Simulation summary

r²SCAN+rVV10 run on a-Ge–Sb–Se (34 at.% Ge, 12 at.% Sb and 54 at.% Se) (remark: a learned potential made the glass) finished: mass density (ρ) = 4.790 g/cm³, Young's modulus E = 21.6 GPa, average atomic coordination = 2.82, average bond length d_avg = 2.500 angstrom, formation energy per atom = -0.145 eV/atom
r²SCAN+rVV10 run on a-Hf-Al-Zr-Y-O-N (cation ratio Hf:Al:Zr:Y = 43:26:26:5, N/(N+O) = 0.46) (remark: a learned potential made the glass) finished: mass density (ρ) = 7.187 g/cm³, Young's modulus E = 160 GPa, cation coordination number (mean) = 5.58, average bond length d_avg = 2.101 angstrom, formation energy per atom = -2.62 eV/atom
r²SCAN+rVV10 run on amorphous Ge40Si22Se38 (remark: a learned potential made the glass) finished: mass density (ρ) = 4.216 g/cm³, Young's modulus E = 44.6 GPa, average atomic coordination = 3.25, average bond length d_avg = 2.410 angstrom, formation energy per atom = -0.0852 eV/atom
r²SCAN+rVV10 run on a-Ge–Te–Se (42 at.% Ge, 29 at.% Te and 29 at.% Se) (remark: a learned potential made the glass) finished: mass density (ρ) = 4.992 g/cm³, Young's modulus E = 23.4 GPa, average atomic coordination = 2.84, average bond length d_avg = 2.564 angstrom, formation energy per atom = -0.0543 eV/atom
r²SCAN+rVV10 run on a-Zn0.53Al0.24In0.23Ox (remark: a learned potential made the glass) finished: mass density (ρ) = 5.298 g/cm³, Young's modulus E = 103 GPa, cation coordination number (mean) = 4.56, average bond length d_avg = 1.989 angstrom, formation energy per atom = -2.04 eV/atom
r²SCAN+rVV10 run on a-Hf-Al-La-Zr-O-N (cation ratio Hf:Al:La:Zr = 46:26:15:13, N/(N+O) = 0.34) (remark: a learned potential made the glass) finished: mass density (ρ) = 7.171 g/cm³, Young's modulus E = 135 GPa, cation coordination number (mean) = 5.57, average bond length d_avg = 2.141 angstrom, formation energy per atom = -2.88 eV/atom
r²SCAN+rVV10 run on amorphous As31Se52Te17 (remark: a learned potential made the glass) finished: mass density (ρ) = 4.689 g/cm³, Young's modulus E = 15.7 GPa, average atomic coordination = 2.34, average bond length d_avg = 2.485 angstrom, formation energy per atom = 0.00594 eV/atom
r²SCAN+rVV10 run on a-Al0.53Nb0.36Si0.11Ox (remark: a learned potential made the glass) finished: mass density (ρ) = 3.713 g/cm³, Young's modulus E = 113 GPa, cation coordination number (mean) = 4.91, average bond length d_avg = 1.862 angstrom, formation energy per atom = -3.03 eV/atom